Calculated properties

Crystal, System, Functional, Remark, Electron affinity χ referenced to the bulk CBM on the side with the higher vacuum level [eV], Electron affinity measured from the bulk E_C to the lower of the two surface vacuum levels [eV]
"t-HfO2 (100) slab in vacuum (P42/nmc, 8 cation layers)", "indexed on a 3.6 × 3.6 × 5.2 Å cell, with 4 H2O taken up on each face per 37 Å² cell", one-shot HSE06 on r2SCAN+rVV10 orbitals and geometries, not checked against measurements; it may have no barrier to the lower form; some molecules are loosely bound and turn easily; sensitive to the arrangement of H; only metastable; the k-mesh can miss a band edge, 1.72, 1.14